LaAuSb2 in P4/nmm, (100) surface, 8.8 Å film by DFT (LDA) → mean nearest-neighbour distance 2.866 Å, separation of the film's two opposite outermost atomic planes 7.337 Å, shortest nearest-neighbor distance 2.658 Å